Simulation summary

Crystal & Symmetry & Case & Method & Remark & Isotropic ¹¹⁵In hyperfine coupling a [MHz] & Axial ¹¹⁵In hyperfine coupling b (A∥ = a + 2b) [MHz] \\
\hline
monoclinic IGZO & #10 & Re substituting for Ga (Re$_\text{Ga}$), Ga and Zn ordered in rows, charge +2, spin 1, about Cs symmetry, nucleus: In with 6 O at 2.15 to 2.31 Å, 3.69 Å from the atom with the most spin & DFT-HSE06 & the isotropic part lacks core polarization & 22.8 & 1.95 \\
bixbyite In2O3 & Ia-3 & Mg on In's site next to Sn on In's site, charge +1, spin 1/2, on the In site with 6 O at a mean 2.18 Å and the In site with 6 O at a mean 2.19 Å, about C1 symmetry, nucleus: In with 6 O at 2.11 to 2.29 Å, 2.29 Å from the atom with the most spin & DD-PBE0 on HSE06 geometries & the isotropic part lacks core polarization & -58.8 & -2.29 \\
wurtzite zinc oxide & - & Ag–In defect pair (Ag$_\text{Zn}$–In$_\text{Zn}$), charge +1, spin 1/2, about C1 symmetry, nucleus: In with 4 O at 2.01 to 2.06 Å, part of the defect, 3.55 Å from the atom with the most spin & PBEsol on HSE06 geometries & rough, as it's sensitive to the k-mesh; the isotropic part lacks core polarization & -1.44 & -0.33 \\
cubic indium phosphide & #216 & O–H defect pair (O$_\text{P}$–H$_\text{i}$), charge +1, spin 1/2, about C3v symmetry, nucleus: In with 1 H at 2.42 Å and 3 P at 2.54 Å, 2.42 Å from the atom with the most spin & DD-PBE0 on HSE06 geometries & this charge is never the stable one; the isotropic part lacks core polarization & 1047 & 120 \\
diamond cubic silicon & #227 & In–Co defect pair (In$_\text{Si}$–Co$_\text{i}$), charge 0, spin 1, about C3v symmetry, nucleus: In with 4 Si at 2.47 to 2.59 Å and 1 Co at 2.57 Å, part of the defect, 2.57 Å from the atom with the most spin & r2SCAN on HSE06 geometries & the isotropic part lacks core polarization; in a test radical the isotropic part was over 25% off the all-electron value & -8.13 & -12.9 \\
beta-Ga2O3 & C2/m & In on Ga's site next to a vacancy of Ga, charge -2, spin 1/2, on the Ga site with 4 O at a mean 1.84 Å and the Ga site with 6 O at a mean 2.00 Å, about Cs symmetry, nucleus: In with 6 O at 2.08 to 2.23 Å, part of the defect, 6.8 Å from the atom with the most spin & DD-PBE0 on HSE06 geometries & the isotropic part lacks core polarization & -0.29 & 0.04 \\
monoclinic hafnium oxide & - & In–N defect pair (In$_\text{Hf}$–N$_\text{O}$), charge -1, spin 1/2, on the O site with 3 Hf at a mean 2.08 Å, about C1 symmetry, nucleus: In with 1 N at 2.11 Å and 5 O at 2.11 to 2.26 Å, part of the defect, 2.11 Å from the atom with the most spin & r2SCAN on HSE06 geometries & this charge is never the stable one; the isotropic part lacks core polarization & -230 & 4.17 \\